Calculated properties

[TM] Sc₄Se₃STe₂ (Cm) (remark: doubtful: it includes the strain energy of another functional's geometry): alloy formation enthalpy from the R3m parent compounds Sc₂Se₂Te and Sc₂S₂Te = 4.182 meV per atom